First-principles data

r2SCAN+rVV10 gives the reaction N-H* + Hf(OtBu)4 → N-Hf(OtBu)3* + tBuOH (Hf(OtBu)4 = tetrakis(tert-butoxo)hafnium) at a full inhibitor layer of acetylacetone (enol) (bound by Hacac + NH2* → C5H7O2* + NH3; 3.4 per nm²), less one molecule per cell, on amorphous Si3N4 with 4.3 NH2 and 4.3 NH per nm² (1.16 nm² cell) (remark: one patch of a glass that a learned potential made; the slab has a lower form) a Bader charge on the reacting N atom in the transition state of -1.81 e, a Bader charge on the reacting H atom in the transition state of 0.59 e, a Bader charge on the reacting Hf atom in the transition state of 2.65 e and a Bader charge on the reacting O atom in the transition state of -1.22 e.